Computed values

Task: estimate the r2SCAN result for Th2NAsO in P2/m.
Answer: ΔE vs. P3m1 order 0.456 meV/atom

Task: estimate the r2SCAN+D3(BJ) result for BiSeBr in P3m1.
Answer: ΔE_f -0.72 eV atom⁻¹